Simulation summary

formula & symmetry & system & method & remark & result & experiment \\
\hline
wurtzite CdSe & P63mc & - & LDA & - & lattice constant a 4.241 Å; lattice constant c 6.932 Å; density 5.888 g/cm³; mean distance to the nearest neighbour 2.597 Å; shortest distance between two atoms 2.597 Å & a = 6.05 Å, density 5684 kg/m³ (hexagonal 6mm) \\
1T-TiS$_{2}$ & - & bismuth substitutional on titanium (BiTi), 1 out of 9 & PBE+D3(BJ) & doubtful & density of states within about 0.4 eV of the Fermi level 0.240 states/eV per atom & - \\
CaF2 & Pmc21 & - & HSE06@PBE & - & calculated band gap 8.77 eV & CaF2 (Fm-3m): band gap 12.1 eV (bulk) \\
K$_{3}$Ag$_{6}$NbP$_{2}$S$_{12}$ & I222 & - & PBEsol & doubtful: it includes the strain energy of another functional's geometry & formation energy -0.55 eV per atom & - \\